First-principles data

one Bi atom on suspended single-layer 1T-TiS₂ with a closest-spaced pair of V_S, one per face was studied in r2SCAN+rVV10 (remark: not checked against measurements; the empty opening is metastable; assumes that the spin changes freely), where its ΔE‡ for passage through the sheet, relative to the landing site equals 1.41 eV. one Ru atom on free-standing monolayer h-BN with a single B vacancy, at 4% biaxial tension was studied in HSE06+rVV10 on r2SCAN+rVV10 geometries (remark: not checked against measurements; leaving the opening costs more), where its ΔE‡ for passage through the sheet, relative to the landing site equals 1.11 eV. Within HSE06+rVV10 on r2SCAN+rVV10 geometries, Fe single atom on a free-standing 1H-MoSe₂ monolayer with a single O-for-Se substitution in the top Se layer (remark: not checked against measurements; assumes that the spin changes freely) is found to have a through-sheet diffusion barrier from above, starting at the landing site of 1.58 eV and a through-layer migration barrier for an atom landing on the lower face, relative to its landing site of 1.00 eV. single Cr adatom on a free-standing h-BN monolayer containing a single B vacancy was studied in RPBE on r2SCAN+rVV10 geometries (remark: not checked against measurements; leaving the opening costs more), where its ΔE‡ for passage through the sheet, relative to the landing site equals 1.45 eV. single Co atom on freestanding 1H-NbS₂ monolayer with an S divacancy formed by removing the top and bottom S atoms of one column was studied in RPBE on rev-vdW-DF2 geometries (remark: not checked against measurements), where its ΔE‡ for passage through the sheet, relative to the landing site equals 1.54 eV. one Zn adatom on free-standing monolayer 1H-MoS₂ with one Mo replaced by Nb was studied in r2SCAN+rVV10 (remark: not checked against measurements), where its ΔE‡ for passage through the sheet, relative to the landing site equals 5.18 eV. Hf adatom on a free-standing 1H-WSe₂ monolayer containing a single top-layer Se vacancy was studied in RPBE on r2SCAN+rVV10 geometries (remark: not checked against measurements; from below, a trap on the path costs more to leave; assumes that the spin changes freely; leaving the opening costs more), where its through-sheet diffusion barrier from above, starting at the landing site equals 4.30 eV and its through-layer migration barrier for an atom landing on the lower face, relative to its landing site equals 0.28 eV. one Ru atom on free-standing monolayer 1H-NbS2 with one S vacancy in the upper face was studied in r2SCAN+rVV10 on rev-vdW-DF2 geometries (remark: not checked against measurements; a trap on the path costs more to leave; from below, a trap on the path costs more to leave; noisy, as this method makes the sheet falsely magnetic), where its through-sheet diffusion barrier from above, starting at the landing site equals 1.78 eV and its through-layer migration barrier for an atom landing on the lower face, relative to its landing site equals 1.71 eV. Within rev-vdW-DF2 on r2SCAN+rVV10 geometries, free-standing monolayer h-BN with a four-atom hole (one N and its three neighbours) whose 6 rim atoms each carry one H, plus one adsorbed Li atom (remark: not checked against measurements) is found to have a ΔE‡ for passage through the sheet, relative to the landing site of 0.49 eV. Within RPBE-D3(0) on r2SCAN+rVV10 geometries, one F atom on free-standing monolayer 1H-MoS2 with O in place of one S of the upper face (remark: r2SCAN+rVV10 missed the one such barrier measured; the atom probably desorbs more easily than it passes; partly strain, at r2SCAN+rVV10's lattice constant) is found to have a barrier to pass through the sheet from where it lands (from above) of 3.45 eV and a barrier to pass through the sheet from where it lands (from below) of 3.45 eV. Within rev-vdW-DF2 on r2SCAN+rVV10 geometries, one Rh atom on a free-standing octahedral (1T) HfSe₂ monolayer missing one Se atom from its upper face (remark: not checked against measurements; may not be converged; leaving the opening costs more) is found to have a through-sheet diffusion barrier from above, starting at the landing site of 1.01 eV and a through-layer migration barrier for an atom landing on the lower face, relative to its landing site of 0.81 eV. Within RPBE on rev-vdW-DF2 geometries, single Mo atom on freestanding pristine monolayer 1H-TaS₂ (remark: not checked against measurements; a trap on the path costs more to leave) is found to have a ΔE‡ for passage through the sheet, relative to the landing site of 2.14 eV.